Simulation summary

| compound | space group | system | functional | result |
|---|---|---|---|---|
| Ca2Sn | Pnma | at 300 K | r2SCAN | lattice component of thermal conductivity (κl) 1.5 W/(m K); isotopically pure lattice thermal conductivity 1.5 W/(m K); lattice thermal conductivity at a grain size of 100 nm 1.1 W/(m K); lattice heat diffusivity 1.2 mm²/s; constant-volume volumetric heat capacity ρc_v 1.25 MJ/(m³ K); heat-capacity-weighted anharmonic phonon linewidth as a percentage of frequency 2.2 |
| Ba2CaF8 | Cm, No. 8 | - | r2SCAN | rms displacement of F along the a axis at 298 K 0.131 angstrom; r.m.s. amplitude of vibration of fluorine parallel to the b axis at 298 K 0.133 angstrom; rms thermal displacement of F atoms parallel to c at 298 K 0.136 angstrom |